First-principles data

[HSE06] B1 zirconium carbide, 1s core orbital of carbon: core-electron binding energy (CEBE) measured from the Fermi level = 281.02 eV
[r²SCAN] ordered Hf0.5Ti0.5N (space group P4/mmm), 4f core orbital of hafnium, reference: hafnium, in space group 194: core-electron binding energy (CEBE) measured from the Fermi level = 14.78 eV, ΔBE = 0.58 eV, core-level shift in the initial-state approximation = 0.30 eV, screening correction to the initial-state core-level shift = 0.29 eV
[HSE06] orthorhombic palladium monosilicide, 2p3/2 core orbital of silicon: core-electron binding energy (CEBE) measured from the Fermi level = 100.00 eV
[HSE06] YAu2 (space group I4/mmm), 4f7/2 core orbital of gold: core-electron binding energy (CEBE) measured from the Fermi level = 83.61 eV